Crystal & Symmetry & System & Theory & Remark & Result \\
\hline
tetragonal SrHfO3 & I4/mcm & H substituting for O (6-fold site), 1 in 18 & GGA-PBEsol & doubtful: the moment doesn't fit the electron count, so bands are partly filled on this k-mesh & total spin moment m$_s$ of the cell 0.671 μ_B; highest spin moment of any atom 0.048 μ_B \\
BMg$_3$N$_3$ & P4/mmm, no. 123 & neutral missing Mg atom (4-fold site), 56-atom cell & r²SCAN & - & total spin moment m$_s$ of the cell 2 μ_B; highest spin moment of any atom 0.313 μ_B \\
F$_4$KNaO$_2$W & P4/nmm, no. 129 & N dopant on an O site (site 1 of 2), 25% N & MGGAC & - & total spin moment m$_s$ of the cell 0.999 μ_B; highest spin moment of any atom 0.524 μ_B \\
KAgCl3 & C2/c & neutral Ag vacancy, 30-atom cell & r2SCAN+D3(BJ)-ATM & doubtful & total spin moment m$_s$ of the cell 1 μ_B; highest spin moment of any atom 0.163 μ_B \\
Ag$_2$BaCuF$_8$ & I$\bar{4}$, no. 82 & neutral missing Ag atom (4-fold site), 24-atom cell & r²SCAN & - & total spin moment m$_s$ of the cell 1 μ_B; highest spin moment of any atom 0.426 μ_B \\
tetragonal O$_3$RuSr & I4/mcm, no. 140 & Al dopant on a Ru site, 25% Al & HSE & - & total spin moment m$_s$ of the cell 6.999 μ_B; highest spin moment of any atom 1.852 μ_B \\
F$_8$SrY$_2$ & C2, no. 5 & S dopant on a F site (site 3 of 4), 1 in 24 & GGA-PBEsol & - & total spin moment m$_s$ of the cell 1 μ_B; highest spin moment of any atom 0.624 μ_B \\
delafossite CuO$_2$Y & R$\bar{3}$m, no. 166 & Rh dopant on a Cu site, 25% Rh & r²SCAN & - & total spin moment m$_s$ of the cell 2 μ_B \\
Ga4Al3N5P2 & Cm & neutral Al vacancy (site 1 of 3), 28-atom cell & r²SCAN & doubtful & total spin moment m$_s$ of the cell 0.500 μ_B; highest spin moment of any atom 0.175 μ_B \\
AgCu$_2$PSe$_4$ & I$\bar{4}$2m, no. 121 & Co dopant on a Cu site, 1 in 8 & GGA-PBEsol & - & total spin moment m$_s$ of the cell 2.073 μ_B; highest spin moment of any atom 1.538 μ_B \\
IORb$_3$ & P6$_3$/mmc, no. 194 & S dopant on an I site, 1 in 6 & HSE & - & total spin moment m$_s$ of the cell 1 μ_B; highest spin moment of any atom 0.188 μ_B \\
C$_2$ClN$_2$NiRb & I4/mmm, no. 139 & neutral Cl on the N site, 28-atom cell & r2SCAN+rVV10 & - & total spin moment m$_s$ of the cell 4 μ_B; highest spin moment of any atom 1.629 μ_B \\